With DFT (r2SCAN), we obtain for monoclinic LiYO2 in P21/c, no. 14 a K_0 of 112 GPa. With DFT (r2SCAN), we obtain for Rh5 W1 Zn4 in P4/mmm, no. 123 a K_0 of 217 GPa. With r²SCAN+rVV10, we obtain for TlCu2IBr2 in P21/m a K_0 of 21 GPa. With r²SCAN+U, we obtain for ZnMnO(AsO4) in Pnma a K_0 of 68 GPa. With DFT (r2SCAN), we obtain for Be1 F4 Sr1 in P21/c, no. 14 a K_0 of 60 GPa. Calculations on Pd2 Pt3 in I4/mmm, no. 139 with DFT (r2SCAN) yield a K_0 of 230 GPa. Calculations on Pd2 Pt1 Zn4 in Cmmm, no. 65 with DFT (r2SCAN) yield a K_0 of 141 GPa. Calculations on Al5 Co1 Ti1 in P4/mmm, no. 123 with DFT (r2SCAN) yield a K_0 of 124 GPa. With DFT (r2SCAN), we obtain for YFe5B2 in Immm a K_0 of 169 GPa. Calculations on Ba3MnTi2O9 in P63mc with r²SCAN+U yield a K_0 of 132 GPa. With DFT (r2SCAN), we obtain for YHfAg6 in Pmm2 a K_0 of 103 GPa. Calculations on O13 P3 W2 in P-1, no. 2 with r²SCAN+U yield a K_0 of 36 GPa. With r²SCAN+rVV10, we obtain for AgCdInS3 in Cm a K_0 of 62 GPa. With r²SCAN+rVV10, we obtain for Ba2LaAlTe5 in Cmc21 a K_0 of 31 GPa. With r²SCAN+rVV10, we obtain for Ag4 Ba4 Si2 Te9 in Pbam, no. 55 a K_0 of 39 GPa. With DFT (r2SCAN), we obtain for cubic double perovskite Sr2MgMoO6 a K_0 of 144 GPa.